{"compound": "Co5PdPt2", "space_group": "I4/mmm, tetragonal", "system": "Ga(Co) defect (next to 8 Co and 4 Pt), 1 in 20", "method": "PBEsol+DMFT", "highest long-lived on-site d-electron moment in the paramagnetic (PM) phase [μ_B]": 1.513, "largest instantaneous d-shell magnetic moment [μ_B]": 1.853}
{"compound": "In2Se5", "space_group": "I4/m", "method": "r²SCAN", "calculated electronic band gap [eV]": 1.6}
{"compound": "AgAuSr", "space_group": "P-6m2, hexagonal", "system": "(11-20) surface, 11.8 Å film", "method": "LDA", "remark": "doubtful", "mean density of states in a window of roughly ±0.2 eV centred on E_F [states/eV per atom]": 0.268}
{"compound": "O6Rh2W", "space_group": "P4_2/mnm, tetragonal", "system": "vanadium substituting for W, 1 in 4", "method": "PBEsol", "substitutional energy [eV]": -0.2}
{"compound": "PbSSnTe", "space_group": "P1, triclinic", "system": "I(Te) defect (next to 2 Pb and 4 Sn), 1 in 8", "method": "AM05", "remark": "doubtful: it includes the strain energy of another functional's geometry", "substitutional energy [eV]": 0.1}
{"compound": "Ga4In2S3Te3", "system": "2D sheet", "method": "TASK", "remark": "doubtful", "electron affinity (EA) [eV]": 3.5}
{"compound": "Cd2OS", "space_group": "Cm, monoclinic", "system": "(010) surface, 5.8 Å film", "method": "MACE-MPA-0 (machine-learned potential)", "surface energy [J/m^2]": 0.5}
{"compound": "Fe4WZn", "space_group": "F-43m, cubic", "system": "Mn(Fe) defect, 1 in 16", "method": "r²SCAN", "mean density of states in a window of roughly ±0.4 eV centred on E_F [states/eV per atom]": 0.593, "spin polarisation near the Fermi level [%]": 18.09, "net magnetic moment of the simulation cell (spin only) [μ_B]": 29.97, "highest spin magnetic moment among all atomic sites [μ_B]": 2.302}
{"compound": "IrPTe", "space_group": "Pbca, orthorhombic", "system": "(001) surface, 6.1 Å film", "method": "TASK", "calculated minimum vertical band gap [eV]": 1.391}
{"compound": "CsCl-type AlIr", "system": "Li(Al) defect, 1 in 16", "method": "PET-OMat-S (machine-learned potential)", "substitutional energy [eV]": 0.0}
{"compound": "NbIr", "space_group": "P4/mmm", "system": "W substituting for Ir, 1 in 16", "method": "rMS-RPBEl", "remark": "doubtful: it includes the strain energy of another functional's geometry", "substitutional energy [eV]": 2.0}
{"compound": "As2BaO8Pt", "space_group": "C2/m, monoclinic", "system": "Sn(As) defect, 1 in 6", "method": "r2SCAN+D3(BJ)-ATM", "substitutional energy [eV]": 1.7}
{"compound": "GeLaRh", "space_group": "C2/m, monoclinic", "method": "PBEsol", "mean density of states in a window of roughly ±0.2 eV centred on E_F [states/eV per atom]": 0.459}
{"compound": "Cu5Ta", "space_group": "P4/mmm, tetragonal", "method": "OFR2", "remark": "doubtful: it includes the strain energy of another functional's geometry", "ΔH_f [eV per atom]": 0.1}
{"compound": "DyGeTi", "system": "(001)-oriented slab, about 8 Å thick, with Sc for the outermost Dy", "method": "r²SCAN", "net spin moment [Bohr magnetons per atom]": 0.3}
{"compound": "GaNi2Y2", "space_group": "Immm, orthorhombic", "system": "(010) surface, 7.9 Å film", "method": "r2SCAN+rVV10", "vacuum work function [eV]": 3.9}
{"compound": "ordered Hf0.5Zr0.5Zn2", "space_group": "F-43m, cubic", "system": "neutral V(Zn) defect, 24-atom cell, from the pure elements", "method": "r²SCAN", "ΔE_f [eV]": 1.9}
{"compound": "Ca3CdO2S2", "space_group": "Pmm2, orthorhombic", "method": "HSE06", "crystallographic density D_x [g/cm^3]": 3.640, "average nearest-neighbor distance [Å]": 2.359, "length of lattice vector a [Å]": 3.852, "unit-cell parameter b [Å]": 4.579, "c lattice constant [Å]": 8.503, "mean nearest-neighbour distance of Ca [Å]": 2.278}
{"compound": "Ag2KPSe4", "space_group": "I-42m, tetragonal", "system": "(100) surface, 3.4 Å film", "method": "r²SCAN", "IP [eV]": 5.5}
{"compound": "Na2SO3", "space_group": "P-3", "system": "F substituting for O, 1 in 18", "method": "HISS", "calculated maximum gap around the Fermi energy [eV]": 3.493, "calculated electronic gap between occupied and empty levels [eV]": 3.493, "net magnetic moment of the simulation cell (spin only) [μ_B]": 1, "highest spin magnetic moment among all atomic sites [μ_B]": 0.205}
{"compound": "Mg3PtSi2Y3", "space_group": "P-62m, hexagonal", "system": "neutral Pt(Mg) defect, 27-atom cell", "method": "OFR2", "mean density of states in a window of roughly ±0.4 eV centred on E_F [states/eV per atom]": 0.430}
{"compound": "Al4CuNi2", "space_group": "R-3m, rhombohedral", "system": "(10-11) surface, 10.4 Å film", "method": "r²SCAN", "average nearest-neighbor distance [Å]": 2.397, "film thickness t from the outermost nuclear positions [Å]": 9.535, "minimum atomic pair distance r_min [Å]": 2.291}
{"compound": "AlBa4Zn", "space_group": "P4/mmm, tetragonal", "system": "neutral Ba(i) defect, 24-atom cell, from the pure elements", "method": "r²SCAN", "remark": "doubtful: a label or description may not fit the structure that was computed", "ΔE_f [eV]": 1.1}
{"compound": "Au2Cu3", "space_group": "R-3m, rhombohedral", "system": "(0001) surface, 10.7 Å film", "experimental value": "Cu0.6Au0.4 (alloy): mean surface energy 0.93 J/m² (1123 K)", "method": "PBEsol", "surface energy [J/m^2]": 1.5}